DFT-r2SCAN predicts that one excess Bi atom in hydrogenated a-SiCN at 39 at.% H (q = +2, average of the lowest-energy sites of the cells) (remark: the glass is a bond-switching model) has a QTAIM charge of Bi of 1.04 e and a net spin moment of 1 μB.
DFT-r2SCAN predicts that (100) cleavage through a layer of substitutional Bi on Si sites in cubic Si (Fd-3m, cubic) (Bi in the uncleaved crystal, Bi areal density 1.69 nm⁻², i.e. 1 per 4 primitive 2D cells, uncharged cell, interlayer spacing 1.36 Å at the cut) has a q_Bader(Bi) of -0.23 e, a shortest bismuth-silicon distance of 2.626 angstrom and an elongation along the sheet normal of 0.14 angstrom.
r²SCAN (VASP) gives Bi on P's site at the intrinsic stacking fault on (111) in GaP (F-43m) (charge 0) a Bader charge of Bi at the site nearest the fault plane of -0.4 e, a closest bismuth–gallium contact at the position nearest the plane of the fault of 2.609 angstrom, an off-site shift Δr(Bi) at the site closest to the fault of 0.02 angstrom, a net atomic charge of Bi from Bader analysis, far from the fault of -0.4 e, a shortest Bi–Ga bond length far from the fault of 2.603 angstrom and a distance of the Bi atom from its ideal site in the bulk-like region far from the fault of 0.00 angstrom.
DFT-r2SCAN predicts that Bi solute atom at an Ir lattice site, coherent TB on (111), in cubic Ir (Fm-3m, cubic) has a Bader charge of Bi at the site nearest the fault plane of 0.92 e, a nearest-neighbour distance of Bi at the site closest to the fault plane of 2.788 angstrom, a net atomic charge of Bi from Bader analysis, far from the fault of 0.94 e, a nearest-neighbor distance of Bi far from the fault of 2.779 angstrom and a defect relaxation volume away from the fault, in the bulk-like region of 8.4 Å^3.
r²SCAN+rVV10 gives one Bi atom on unsupported monolayer h-BN with a hole formed by removing one N and its three neighbours, its 6 rim atoms each bonded to one H (where the adatom comes to rest) a QTAIM charge of Bi of 0.05 e, a Hirshfeld spin moment of Bi of 2.73 μB, a net spin moment of 3 μB, a distance of closest approach between Bi and H atoms of 3.17 angstrom and a distance of closest approach between Bi and B atoms of 3.63 angstrom.